Relaxed structures from a DFT study of SiH3Cl adsorbed on Si-terminated MnP-type RhSi(011) (axes b < a < c) precovered with 20.2 Rh per nm²

They can include metastable forms and reference structures, such as a clean host or a free molecule. Learned potentials proposed many of the starting structures, and made any amorphous part.

A slab (ClH3Rh80Si49), relaxed in rev-vdW-DF2 with the first 48 atoms held:
133
Lattice="13.2151 0 0 -5.5688 11.9845 0 0 0 27.5" pbc="T T F"
Si 12.645 1.027 6
Si 5.431 1.414 6
Si 7.949 4.023 6
Si 0.735 4.41 6
Si 3.253 7.019 6
Si 9.255 7.406 6
Si -1.443 10.016 6
Si 4.559 10.403 6
Rh 10.353 0.718 6.726
Rh 1.421 2.201 6.726
Rh 5.657 3.714 6.726
Rh 9.94 5.197 6.726
Rh 0.961 6.71 6.726
Rh 5.244 8.194 6.726
Rh -3.735 9.707 6.726
Rh 0.548 11.19 6.726
Rh 3.475 0.243 6.992
Rh 7.711 1.756 6.992
Rh -1.221 3.239 6.992
Rh 3.015 4.752 6.992
Rh 7.298 6.235 6.992
Rh -1.681 7.748 6.992
Rh 2.602 9.231 6.992
Rh 6.838 10.744 6.992
Si 3.701 2.543 7.718
Si 9.702 2.93 7.718
Si -0.995 5.539 7.718
Si 5.006 5.926 7.718
Si 7.524 8.535 7.718
Si 0.31 8.922 7.718
Si 2.828 11.531 7.718
Si -4.386 11.918 7.718
Si 0.161 2.173 8.795
Si 6.162 2.559 8.795
Si 8.68 5.169 8.795
Si 1.466 5.556 8.795
Si 3.984 8.165 8.795
Si -3.23 8.552 8.795
Si -0.712 11.161 8.795
Si 5.289 11.548 8.795
Rh 6.848 0.35 9.521
Rh 11.084 1.863 9.521
Rh 2.152 3.346 9.521
Rh 6.388 4.859 9.521
Rh -2.544 6.343 9.521
Rh 1.692 7.856 9.521
Rh 5.975 9.339 9.521
Rh -3.004 10.852 9.521
Rh 4.23 1.411 9.768
Rh 8.454 2.927 9.779
Rh -0.465 4.404 9.779
Rh 3.753 5.922 9.766
Rh 8.054 7.402 9.765
Rh -0.938 8.92 9.766
Rh 3.35 10.394 9.761
Rh 7.575 11.923 9.77
Si -0.297 6.73 10.546
Si 5.778 7.066 10.542
Si 8.217 9.74 10.521
Si 9.101 0.726 10.56
Si 1.964 1.067 10.552
Si 4.391 3.737 10.553
Si 10.5 4.052 10.554
Si 1.094 10.054 10.554
Si -2.462 9.732 11.55
Si 5.614 0.337 11.56
Si 11.602 0.748 11.589
Si 0.92 3.328 11.561
Si 6.897 3.714 11.554
Si 9.431 6.302 11.568
Si 2.21 6.737 11.57
Si 4.711 9.342 11.564
Rh 3.337 0.083 12.273
Rh 7.625 1.529 12.312
Rh -1.371 3.064 12.324
Rh 2.94 4.551 12.307
Rh 7.144 6.05 12.25
Rh -1.788 7.522 12.275
Rh 2.446 9.072 12.294
Rh 6.736 10.516 12.288
Rh 8.79 8.488 12.389
Rh 0.629 1.012 12.478
Rh 4.954 2.502 12.455
Rh 9.133 4.006 12.462
Rh 0.229 5.489 12.461
Rh 4.44 7.026 12.48
Rh -0.233 10.009 12.487
Rh 4.076 11.505 12.503
Si 6.756 8.127 13.58
Si 2.953 2.01 13.739
Si 9.589 2.022 13.767
Si -1.772 5.031 13.769
Si 4.879 5.065 13.79
Si 0.045 7.93 13.791
Si -4.606 10.962 13.804
Si 2.1 11.081 13.799
Rh 5.681 0.262 13.944
Rh 1.036 3.255 13.926
Rh 6.81 3.805 13.934
Rh 2.067 6.814 13.939
Rh 4.8 9.249 13.928
Rh -2.601 9.842 13.913
Rh 11.505 0.765 14
Rh 9.484 6.248 13.957
Rh 7 6.276 15.013
Rh 7.672 1.623 15.112
Rh -1.257 3.14 15.145
Rh 2.973 4.687 15.147
Rh 8.586 8.389 15.133
Rh 2.379 9.128 15.144
Rh 3.371 0.176 15.181
Rh 4.822 2.368 15.219
Rh 9.085 3.894 15.193
Rh 0.163 5.31 15.216
Rh -1.865 7.734 15.239
Rh -0.345 9.857 15.23
Rh 0.563 0.806 15.271
Rh 6.768 10.525 15.257
Rh 4.298 6.978 15.38
Rh 4.013 11.305 15.397
Rh 2.344 2.416 16.113
Rh 5.389 4.672 16.142
Rh 0.607 7.589 16.149
Rh 10.148 1.709 16.198
Rh -2.244 5.439 16.178
Rh -3.924 10.564 16.173
Rh 1.422 11.41 16.158
Rh 6.3 8.309 16.495
Si 4.189 9.273 16.659
H 9.733 0.104 16.914
Cl 9.748 3.784 17.535
H 6.044 8.442 18.037
H 3.678 9.43 18.066

A slab (ClH3Rh80Si49), relaxed in rev-vdW-DF2 with the first 48 atoms held:
133
Lattice="13.2151 0 0 -5.5688 11.9845 0 0 0 27.5" pbc="T T F"
Si 12.645 1.027 6
Si 5.431 1.414 6
Si 7.949 4.023 6
Si 0.735 4.41 6
Si 3.253 7.019 6
Si 9.255 7.406 6
Si -1.443 10.016 6
Si 4.559 10.403 6
Rh 10.353 0.718 6.726
Rh 1.421 2.201 6.726
Rh 5.657 3.714 6.726
Rh 9.94 5.197 6.726
Rh 0.961 6.71 6.726
Rh 5.244 8.194 6.726
Rh -3.735 9.707 6.726
Rh 0.548 11.19 6.726
Rh 3.475 0.243 6.992
Rh 7.711 1.756 6.992
Rh -1.221 3.239 6.992
Rh 3.015 4.752 6.992
Rh 7.298 6.235 6.992
Rh -1.681 7.748 6.992
Rh 2.602 9.231 6.992
Rh 6.838 10.744 6.992
Si 3.701 2.543 7.718
Si 9.702 2.93 7.718
Si -0.995 5.539 7.718
Si 5.006 5.926 7.718
Si 7.524 8.535 7.718
Si 0.31 8.922 7.718
Si 2.828 11.531 7.718
Si -4.386 11.918 7.718
Si 0.161 2.173 8.795
Si 6.162 2.559 8.795
Si 8.68 5.169 8.795
Si 1.466 5.556 8.795
Si 3.984 8.165 8.795
Si -3.23 8.552 8.795
Si -0.712 11.161 8.795
Si 5.289 11.548 8.795
Rh 6.848 0.35 9.521
Rh 11.084 1.863 9.521
Rh 2.152 3.346 9.521
Rh 6.388 4.859 9.521
Rh -2.544 6.343 9.521
Rh 1.692 7.856 9.521
Rh 5.975 9.339 9.521
Rh -3.004 10.852 9.521
Rh 4.229 1.411 9.772
Rh 8.45 2.934 9.78
Rh -0.467 4.406 9.776
Rh 3.756 5.929 9.773
Rh 8.049 7.395 9.768
Rh -0.938 8.916 9.76
Rh 3.357 10.398 9.776
Rh 7.578 11.918 9.757
Si 1.974 1.07 10.531
Si 10.487 4.062 10.55
Si -0.298 6.725 10.548
Si 8.224 9.723 10.537
Si 1.096 10.057 10.547
Si 9.089 0.742 10.551
Si 4.396 3.727 10.566
Si 5.801 7.057 10.551
Si -2.471 9.702 11.536
Si 5.603 0.353 11.566
Si 11.593 0.729 11.568
Si 0.916 3.354 11.569
Si 6.884 3.733 11.574
Si 9.425 6.333 11.562
Si 2.199 6.735 11.56
Si 4.733 9.327 11.571
Rh 3.304 0.057 12.287
Rh 7.612 1.544 12.301
Rh -1.381 3.044 12.288
Rh 2.924 4.556 12.295
Rh 7.143 6.077 12.321
Rh -1.772 7.526 12.284
Rh 2.443 9.076 12.312
Rh 6.743 10.529 12.262
Rh 0.615 1.068 12.417
Rh 4.432 7.042 12.44
Rh 4.893 2.479 12.511
Rh 9.141 4.03 12.466
Rh 0.232 5.501 12.478
Rh 8.757 8.491 12.462
Rh -0.244 10.03 12.456
Rh 4.076 11.488 12.457
Si -4.506 11.034 13.646
Si 9.604 2.029 13.738
Si 4.858 5.024 13.707
Si 2.066 11.091 13.734
Si -1.788 4.947 13.752
Si 0.17 8.022 13.754
Si 6.811 8.058 13.801
Si 2.928 1.855 13.887
Rh 6.77 3.805 13.944
Rh 9.549 6.275 13.938
Rh 2.108 6.793 13.944
Rh -2.623 9.768 13.888
Rh 5.649 0.249 13.957
Rh 11.522 0.737 13.985
Rh 1.092 3.274 13.955
Rh 4.849 9.248 13.969
Rh 7.677 1.632 15.118
Rh 3 4.667 15.134
Rh 2.458 9.189 15.108
Rh 0.684 0.855 15.218
Rh -1.211 3.127 15.186
Rh 8.998 3.864 15.243
Rh 0.098 5.37 15.212
Rh 7.262 6.165 15.17
Rh 4.394 6.865 15.178
Rh -1.725 7.583 15.162
Rh 6.989 10.511 15.193
Rh 3.921 11.35 15.234
Rh 4.842 2.315 15.266
Rh -0.357 9.887 15.269
Rh 8.718 8.381 15.37
Rh -2.229 11.973 15.359
H 12.268 0.225 15.7
Rh 10.125 1.678 16.102
Rh -2.36 5.305 16.121
Rh 0.729 7.646 16.139
Rh 1.461 11.399 16.143
Rh 2.402 2.443 16.224
Rh 5.473 4.692 16.167
Rh 6.184 8.315 16.184
Rh -2.562 9.624 16.586
Si -4.389 11.018 16.732
Cl 4.417 2.986 17.592
H -3.116 9.584 18.069
H -4.86 11.404 18.107

A slab (ClH3Rh80Si49), relaxed in rev-vdW-DF2 with the first 48 atoms held:
133
Lattice="13.2151 0 0 -5.5688 11.9845 0 0 0 27.5" pbc="T T F"
Si 12.645 1.027 6
Si 5.431 1.414 6
Si 7.949 4.023 6
Si 0.735 4.41 6
Si 3.253 7.019 6
Si 9.255 7.406 6
Si -1.443 10.016 6
Si 4.559 10.403 6
Rh 10.353 0.718 6.726
Rh 1.421 2.201 6.726
Rh 5.657 3.714 6.726
Rh 9.94 5.197 6.726
Rh 0.961 6.71 6.726
Rh 5.244 8.194 6.726
Rh -3.735 9.707 6.726
Rh 0.548 11.19 6.726
Rh 3.475 0.243 6.992
Rh 7.711 1.756 6.992
Rh -1.221 3.239 6.992
Rh 3.015 4.752 6.992
Rh 7.298 6.235 6.992
Rh -1.681 7.748 6.992
Rh 2.602 9.231 6.992
Rh 6.838 10.744 6.992
Si 3.701 2.543 7.718
Si 9.702 2.93 7.718
Si -0.995 5.539 7.718
Si 5.006 5.926 7.718
Si 7.524 8.535 7.718
Si 0.31 8.922 7.718
Si 2.828 11.531 7.718
Si -4.386 11.918 7.718
Si 0.161 2.173 8.795
Si 6.162 2.559 8.795
Si 8.68 5.169 8.795
Si 1.466 5.556 8.795
Si 3.984 8.165 8.795
Si -3.23 8.552 8.795
Si -0.712 11.161 8.795
Si 5.289 11.548 8.795
Rh 6.848 0.35 9.521
Rh 11.084 1.863 9.521
Rh 2.152 3.346 9.521
Rh 6.388 4.859 9.521
Rh -2.544 6.343 9.521
Rh 1.692 7.856 9.521
Rh 5.975 9.339 9.521
Rh -3.004 10.852 9.521
Rh 4.23 1.411 9.77
Rh 8.449 2.911 9.755
Rh -0.471 4.408 9.762
Rh 3.755 5.929 9.781
Rh 8.059 7.401 9.753
Rh -0.939 8.912 9.779
Rh 3.356 10.405 9.78
Rh 7.576 11.921 9.764
Si 1.976 1.063 10.544
Si 5.78 7.078 10.522
Si 8.22 9.735 10.508
Si 9.104 0.731 10.559
Si 4.395 3.739 10.553
Si 10.474 4.05 10.561
Si -0.293 6.718 10.562
Si 1.094 10.052 10.559
Si 6.922 3.712 11.531
Si 5.606 0.329 11.562
Si 11.626 0.772 11.579
Si 0.921 3.348 11.552
Si 9.442 6.297 11.591
Si 2.209 6.755 11.571
Si 4.728 9.385 11.588
Si -2.464 9.713 11.566
Rh 7.144 6.047 12.215
Rh 3.329 0.041 12.287
Rh 7.616 1.536 12.289
Rh -1.347 3.105 12.281
Rh 2.948 4.569 12.312
Rh -1.787 7.497 12.32
Rh 2.463 9.101 12.312
Rh 6.767 10.531 12.289
Rh 4.949 2.489 12.444
Rh 8.788 8.477 12.381
Rh 0.657 1 12.465
Rh 9.146 4.018 12.517
Rh 0.25 5.507 12.497
Rh 4.468 7.079 12.479
Rh -0.242 10.014 12.485
Rh 4.115 11.568 12.531
Si 6.693 8.15 13.462
Si 2.963 2.008 13.736
Si -1.813 4.991 13.7
Si 9.5 1.996 13.778
Si 4.833 5.093 13.801
Si 0.13 8.011 13.784
Si -4.557 10.882 13.77
Si 2.084 11.042 13.766
Rh 5.686 0.264 13.947
Rh 1.045 3.229 13.914
Rh 6.746 3.844 13.887
Rh 2.111 6.844 13.943
Rh 11.56 0.934 13.972
Rh 9.406 6.251 14.014
Rh 4.812 9.336 14.001
Rh -2.6 9.687 13.974
Rh 6.905 6.337 15.002
Rh 8.451 8.459 15.092
Rh 3.356 0.164 15.169
Rh 7.585 1.739 15.238
Rh 4.798 2.371 15.227
Rh 2.964 4.665 15.165
Rh 0.125 5.328 15.234
Rh -1.711 7.425 15.164
Rh 2.552 9.227 15.227
Rh 6.73 10.618 15.245
Rh 0.72 0.764 15.262
Rh 4.312 6.913 15.324
Rh -0.399 9.809 15.294
Rh 3.971 11.59 15.31
Rh -0.643 2.919 15.783
Rh 8.299 4.264 15.793
Rh 10.805 4.849 15.917
Rh 10.066 2.26 16.039
Rh 0.768 7.618 16.113
Rh 1.417 11.399 16.092
Rh 2.324 2.449 16.18
Rh 5.479 4.62 16.188
Rh -3.874 10.512 16.194
Rh 6.109 8.412 16.33
Si 11.784 0.581 16.504
H 8.351 2.604 16.676
H 11.381 3.534 16.994
H 11.854 0.333 17.988
Cl 6.36 8.389 18.516

A slab (ClH3Rh80Si49), relaxed in rev-vdW-DF2 with the first 48 atoms held:
133
Lattice="13.2151 0 0 -5.5688 11.9845 0 0 0 27.5" pbc="T T F"
Si 12.645 1.027 6
Si 5.431 1.414 6
Si 7.949 4.023 6
Si 0.735 4.41 6
Si 3.253 7.019 6
Si 9.255 7.406 6
Si -1.443 10.016 6
Si 4.559 10.403 6
Rh 10.353 0.718 6.726
Rh 1.421 2.201 6.726
Rh 5.657 3.714 6.726
Rh 9.94 5.197 6.726
Rh 0.961 6.71 6.726
Rh 5.244 8.194 6.726
Rh -3.735 9.707 6.726
Rh 0.548 11.19 6.726
Rh 3.475 0.243 6.992
Rh 7.711 1.756 6.992
Rh -1.221 3.239 6.992
Rh 3.015 4.752 6.992
Rh 7.298 6.235 6.992
Rh -1.681 7.748 6.992
Rh 2.602 9.231 6.992
Rh 6.838 10.744 6.992
Si 3.701 2.543 7.718
Si 9.702 2.93 7.718
Si -0.995 5.539 7.718
Si 5.006 5.926 7.718
Si 7.524 8.535 7.718
Si 0.31 8.922 7.718
Si 2.828 11.531 7.718
Si -4.386 11.918 7.718
Si 0.161 2.173 8.795
Si 6.162 2.559 8.795
Si 8.68 5.169 8.795
Si 1.466 5.556 8.795
Si 3.984 8.165 8.795
Si -3.23 8.552 8.795
Si -0.712 11.161 8.795
Si 5.289 11.548 8.795
Rh 6.848 0.35 9.521
Rh 11.084 1.863 9.521
Rh 2.152 3.346 9.521
Rh 6.388 4.859 9.521
Rh -2.544 6.343 9.521
Rh 1.692 7.856 9.521
Rh 5.975 9.339 9.521
Rh -3.004 10.852 9.521
Rh 4.228 1.407 9.769
Rh 8.45 2.929 9.769
Rh -0.468 4.406 9.772
Rh 3.755 5.929 9.769
Rh 8.054 7.401 9.77
Rh -0.941 8.922 9.772
Rh 3.356 10.397 9.772
Rh 7.578 11.919 9.772
Si 1.971 1.067 10.548
Si 4.401 3.733 10.542
Si 5.797 7.06 10.541
Si 8.222 9.727 10.547
Si 1.098 10.055 10.548
Si 9.092 0.739 10.551
Si 10.486 4.062 10.551
Si -0.299 6.729 10.551
Si 5.608 0.339 11.563
Si 11.595 0.731 11.563
Si 0.905 3.337 11.562
Si 6.902 3.728 11.563
Si 9.433 6.333 11.563
Si 2.196 6.723 11.569
Si 4.733 9.332 11.563
Si -2.489 9.719 11.564
Rh 3.321 0.062 12.288
Rh 7.62 1.544 12.294
Rh -1.38 3.062 12.287
Rh 2.92 4.535 12.278
Rh 7.138 6.056 12.29
Rh -1.769 7.535 12.297
Rh 2.442 9.045 12.293
Rh 6.747 10.528 12.289
Rh 4.438 7.029 12.44
Rh 0.623 1.037 12.458
Rh 4.932 2.497 12.458
Rh 9.139 4.037 12.464
Rh 0.239 5.498 12.469
Rh 8.759 8.486 12.456
Rh -0.246 10.02 12.46
Rh 4.059 11.485 12.46
Si 4.865 5.016 13.7
Si 0.193 8.006 13.743
Si 6.765 8.016 13.748
Si -4.536 11.009 13.745
Si 2.935 2.003 13.75
Si 9.54 2.037 13.763
Si -1.759 4.991 13.758
Si 2.067 10.99 13.754
Rh 5.717 0.263 13.943
Rh 11.472 0.795 13.94
Rh 1.025 3.27 13.943
Rh 9.542 6.258 13.944
Rh 4.833 9.247 13.945
Rh -2.604 9.773 13.947
Rh 6.766 3.782 13.963
Rh 2.122 6.75 13.97
Rh 3.051 4.569 15.136
Rh -1.704 7.614 15.142
Rh 3.408 0.139 15.161
Rh 0.507 0.859 15.235
Rh 7.662 1.633 15.177
Rh 4.817 2.332 15.241
Rh -1.278 3.137 15.18
Rh 0.121 5.337 15.239
Rh 7.228 6.147 15.156
Rh 4.43 6.816 15.208
Rh 8.646 8.338 15.23
Rh 2.531 9.129 15.166
Rh -0.348 9.84 15.237
Rh 6.794 10.629 15.152
Rh 3.942 11.327 15.239
Rh 9.012 3.862 15.27
Rh 10.123 1.639 16.126
Rh 2.338 2.339 16.129
Rh -2.353 5.352 16.123
Rh 0.734 7.623 16.13
Rh 6.187 8.37 16.134
Rh -3.966 10.627 16.126
Rh 1.472 11.345 16.129
Rh 5.543 4.559 16.202
Cl 4.795 4.821 18.491
H 5.44 1.968 18.648
H 7.399 3.486 18.661
Si 6.03 3.225 19.169
H 5.952 3.312 20.653
